Calculated properties

HSE06 hybrid DFT predicts that SiGeO4 (space group C222_1, No. 20) (remark: doubtful: it includes the strain energy of another functional's geometry) has a ΔH_mix relative to SiO2 (P43212) and GeO2 (P43212) of 15.15 meV/atom.